compound  symmetry  case  functional  result
ordered Rb$_3$Ga$_{0.5}$Al$_{0.5}$O$_3$  Cm  -  MACE-MPA-0 (machine-learned potential)  frequency of the lowest Γ-point optical mode (negative values denote imaginary frequencies) 37.49 1/cm
Ru$_2$PtNi  P2/m  at 5 GPa  r²SCAN  volume per atom 13 Å^3/atom
Ba$_2$S$_3$  I4$_1$md  -  vdW-DF-cx  m$_h$* (harmonic average over directions) 1.201 m0
MnNbS$_4$  Amm2  +2.4% biaxial strain in the (100) plane  LDA  maximum spin magnetic moment on a single atom 2.339 Bohr magnetons
Hg$_2$CuSn  Fm$\bar{3}$m  on the lattice of Rh2CuSn  rev-vdW-DF2  calculated band gap 0.0 eV
HfZrTa2O8  Pmmm  -  GGA-PBE  density of electronic states g(E) within roughly 0.4 eV on either side of the Fermi level 0.377 states/eV per atom
Cd$_3$Se$_2$Te  P6$_3$mc  -  r²SCAN  calculated band gap 0.6 eV
cubic perovskite CsCdF3  Pm-3m  -1% biaxial strain in the (001) plane  SevenNet-0 (machine-learned potential)  volume per atom 19 Å^3/atom
ordered In$_{0.5}$Al$_{0.5}$Sb  R3m  -0.75% biaxial strain in the (0001) plane  GGA-PBE  average electron effective mass 0.04 m0
HfNb$_4$C$_5$  R$\bar{3}$m  -1.2% biaxial strain in the (0001) plane  r2SCAN+rVV10  calculated band gap 0.0 eV
HgCdSeTe  R3m  -  SevenNet-l3i5+D3(BJ) (machine-learned potential)  Hill shear modulus 10.04 GPa; Hill Young's modulus E$_H$ 27.86 GPa; elastic constant C$_{11}$ 59.57 GPa; elastic constant C$_{12}$ 34.86 GPa; elastic constant C$_{13}$ 30.02 GPa; elastic constant C$_{33}$ 61.23 GPa
sodium hydrogen selenate  P2$_1$/c  -  GGA-PBE  calculated band gap 3.6 eV